Formula; Symmetry; Theory; Result
K2U3O8(TeO3)2; P-1; r2SCAN meta-GGA; "elastic modulus c24 12.4 GPa; elastic modulus c25 11.9 GPa; elastic modulus c26 -6.3 GPa; elastic modulus c34 3.5 GPa; elastic modulus c35 17.2 GPa; elastic modulus c36 6.5 GPa"
K3NpSe4; P2/c; r2SCAN+rVV10; "average Bader charge of K 0.80 e; average Bader charge of Np 1.87 e; average Bader charge of Se -1.07 e"
TiRhPdZn; I-4m2; r2SCAN meta-GGA; "shear modulus G 76.0 GPa; elastic modulus (E) 201 GPa; Poisson ratio 0.32; density 9.43 g/cc; hydrostatic bulk modulus 192 GPa; universal anisotropy factor A_U 0.94"
MoCrAs3; C2/m; r2SCAN meta-GGA; maximum spin moment within an atomic sphere 2.35 μB